Calculated properties

Formula; Case; Theory; Remark; Segregation energy from the same sort of site in bulk CuAl2 (negative if bound) (most stable site) [eV]
Ni substituting for Al at the Σ5 (310)[001] symmetric tilt grain boundary in θ-CuAl2; with 1.1 solute atoms per square nanometre; PBEsol; "not checked against measurements; may include another fault beside the boundary"; -0.94